First-principles data

## CdHg3STe3 in Amm2, no. 38, on the lattice of MgHg3STe3
N12 results
incompressibility: 43 GPa

## ψ-Au3In2
DFT-r2SCAN results
V/N: 21.3 Å3/atom